crystal, symmetry, method, volume [Å³/atom]
orthorhombic NaCaInSb2, Cmc21, HSE06 hybrid DFT, 29.2